crystal & space group & case & theory & remark & result \\
\hline
Sr2Si3Al & #187 & - & GGA-PBEsol & - & cell volume per atom 23.1 Å^3/atom \\
VSnO4 & I41md & - & GGA-PBEsol & - & incompressibility 213 GPa \\
ordered Cs1.5Na0.5AuAs0.5P0.5 & #6 & - & PET-MAD-S 1.6 (machine-learned potential) & - & lowest Γ-point phonon frequency excluding acoustic modes (imaginary reported as negative) 10.77 cm-1 \\
CuPS3 & #136 & +3.6% uniaxial strain parallel to [001] & GGA-PBEsol & doubtful & static relative permittivity 9.9 \\